First-principles data

In4Si3GeO14 [P1] | r2SCAN+D3(BJ) (remark: doubtful: the cell and its end members may not have kept one structure) | energy of mixing ΔE_mix (reference states: In2Si2O7 and In2Ge2O7, both in space group P21/c) 4.150 meV per atom
In4SiGe3O14 [P1, no. 1] | optB88-vdW (remark: doubtful: it includes the strain energy of another functional's geometry) | energy of mixing ΔE_mix (reference states: In2Si2O7 and In2Ge2O7, both in space group P21/c) 3.943 meV per atom